Ta3BiS6 [P6_322, #182] (temperature: 300) was studied in r2SCAN (remark: without scattering by electrons), where its lattice thermal conductivity in its best direction at 300 K by the Boltzmann equation in r2SCAN equals 10.78 W/(m K), its mean lattice thermal conductivity with one isotope of each element at 300 K by the Boltzmann equation in r2SCAN equals 8.05 W/(m K), its lattice thermal conductivity along a at 300 K by the Boltzmann equation in r2SCAN equals 10.78 W/(m K), its lattice thermal conductivity along b at 300 K by the Boltzmann equation in r2SCAN equals 10.78 W/(m K) and its lattice thermal conductivity along c at 300 K by the Boltzmann equation in r2SCAN equals 2.45 W/(m K).
Within r2SCAN, InAuZr [F-43m, #216] (temperature: 300) is found to have a lattice thermal conductivity in its best direction at 300 K by the Boltzmann equation in r2SCAN of 12.75 W/(m K), a mean lattice thermal conductivity with one isotope of each element at 300 K by the Boltzmann equation in r2SCAN of 12.86 W/(m K), a share of the heat-carrying phonons' scattering that is by four-phonon collisions at 300 K by the Boltzmann equation in r2SCAN of 5.7 %, a free path beyond which half of the heat is carried at 300 K by the Boltzmann equation in r2SCAN of 72.2 nm, a lattice thermal conductivity along a at 300 K by the Boltzmann equation in r2SCAN of 12.75 W/(m K) and a lattice thermal conductivity along b at 300 K by the Boltzmann equation in r2SCAN of 12.75 W/(m K).